Calculated properties

Mo(CO)6 adsorbed on a full inhibitor layer of trimethoxy(phenyl)silane (bound by SiPh(OMe)3 + H* → SiC8H11O2* + CH4O; 2.1 per nm²) on a-SiO$_2$ (4.1 OH/nm²) (surface cell area 1.45 nm²) was studied in transition-state theory on ωB97M-V//r2SCAN+rVV10 (remark: not checked against measurements; one patch of a glass that a learned potential made; the slab has a lower form; with estimated vibrations), where its Arrhenius E$_{des}$ for intact molecular desorption at 250 °C equals 0.54 eV, its log10 of the molecular desorption rate constant in s⁻¹ at 150 °C equals 9.9, its log10 of the molecular desorption rate constant in s⁻¹ at 250 °C equals 11.2 and its log10 of the molecular desorption rate constant in s⁻¹ at 350 °C equals 12.0.
MoCl5 adsorbed on a full inhibitor layer of ethanol (bound by EtOH → C2H5O* + ½ H2; 5.7 per nm²), less one molecule per cell, on bare ruthenium(0001) (surface cell area 1.57 nm²) was studied in transition-state theory on rev-vdW-DF2//r2SCAN+rVV10 (remark: not checked against measurements; the inhibitors move aside, over an unknown barrier; with estimated vibrations), where its Arrhenius E$_{des}$ for intact molecular desorption at 400 °C equals 4.07 eV, its log10 of the molecular desorption rate constant in s⁻¹ at 250 °C equals -20.6, its log10 of the molecular desorption rate constant in s⁻¹ at 400 °C equals -11.9 and its log10 of the molecular desorption rate constant in s⁻¹ at 550 °C equals -6.3.
Within transition-state theory on r2SCAN+rVV10, bis(ethylcyclopentadienyl)ruthenium adsorbed on a full inhibitor layer of trichloro(propyl)silane (bound by Si(nPr)Cl3 → SiC3H7Cl2* + Cl*; 1.7 per nm²), less one molecule per cell, on pristine (100) surface of TiN (surface cell area 1.78 nm²) (remark: not checked against measurements; with estimated vibrations) is found to have an Arrhenius E$_{des}$ for intact molecular desorption at 250 °C of 1.53 eV, a log10 of the attempt frequency for molecular desorption in s⁻¹ at 250 °C of 18.2, a log10 of the molecular desorption rate constant in s⁻¹ at 150 °C of 0.0, a log10 of the molecular desorption rate constant in s⁻¹ at 250 °C of 3.5 and a log10 of the molecular desorption rate constant in s⁻¹ at 350 °C of 5.8.
Bis(tert-butylimido)bis(dimethylamido)molybdenum adsorbed on Cu2O(100) with 5.6 bridging OH per nm² (a model of copper's native oxide) (1.43 nm² cell) was studied in transition-state theory on rev-vdW-DF2//r2SCAN+rVV10 (remark: not checked against measurements), where its Arrhenius E$_{des}$ for intact molecular desorption at 250 °C equals 0.93 eV, its log10 of the molecular desorption rate constant in s⁻¹ at 150 °C equals 9.8 and its log10 of the molecular desorption rate constant in s⁻¹ at 250 °C equals 11.9.
Within transition-state theory on ωB97M-V//r2SCAN+rVV10, (cyclopentadienyl)tris(dimethylamido)zirconium adsorbed on a-Si$_3$N$_4$ slab terminated by NH$_2$ (4.3 nm⁻²) and NH (4.3 nm⁻²) (surface cell area 1.16 nm²) (remark: not checked against measurements; one patch of a glass that a learned potential made; the slab has a lower form) is found to have an Arrhenius E$_{des}$ for intact molecular desorption at 250 °C of 1.10 eV, a log10 of the molecular desorption rate constant in s⁻¹ at 150 °C of 5.9, a log10 of the molecular desorption rate constant in s⁻¹ at 250 °C of 8.5, a log10 of the molecular desorption rate constant in s⁻¹ at 350 °C of 10.1 and a log10 of the molecular desorption rate constant in s⁻¹ at 450 °C of 11.3.
Within transition-state theory on rev-vdW-DF2//r2SCAN+rVV10, dicarbonyl(cyclopentadienyl)(ethyl)ruthenium adsorbed on a-HfO$_2$ (6.7 OH/nm²) (surface cell area 1.19 nm²) (remark: not checked against measurements; one patch of a glass that a learned potential made) is found to have an Arrhenius E$_{des}$ for intact molecular desorption at 250 °C of 0.74 eV, a log10 of the molecular desorption rate constant in s⁻¹ at 150 °C of 9.4, a log10 of the molecular desorption rate constant in s⁻¹ at 250 °C of 11.1, a log10 of the molecular desorption rate constant in s⁻¹ at 350 °C of 12.2 and a log10 of the molecular desorption rate constant in s⁻¹ at 450 °C of 13.0.
Within transition-state theory on optB88-vdW//r2SCAN+rVV10, tetrakis(ethylmethylamido)hafnium adsorbed on a full inhibitor layer of butanethiol (bound by BuSH → C4H9* + S* + ½ H2; 2.7 per nm²), less one molecule per cell, on bare tungsten(110) (surface cell area 1.48 nm²) (remark: not checked against measurements; with estimated vibrations) is found to have an Arrhenius E$_{des}$ for intact molecular desorption at 250 °C of 1.29 eV, a log10 of the molecular desorption rate constant in s⁻¹ at 150 °C of 5.0, a log10 of the molecular desorption rate constant in s⁻¹ at 250 °C of 8.0 and a log10 of the molecular desorption rate constant in s⁻¹ at 350 °C of 10.0.
Dimethylbis(methylcyclopentadienyl)hafnium adsorbed on hydroxylated monoclinic ZrO2(-111), with 4.5 bridging OH per nm² (1.33 nm² cell) was studied in transition-state theory on rev-vdW-DF2//r2SCAN+rVV10 (remark: not checked against measurements), where its Arrhenius E$_{des}$ for intact molecular desorption at 250 °C equals 0.81 eV, its log10 of the molecular desorption rate constant in s⁻¹ at 150 °C equals 8.2, its log10 of the molecular desorption rate constant in s⁻¹ at 250 °C equals 10.1, its log10 of the molecular desorption rate constant in s⁻¹ at 350 °C equals 11.3 and its log10 of the molecular desorption rate constant in s⁻¹ at 450 °C equals 12.2.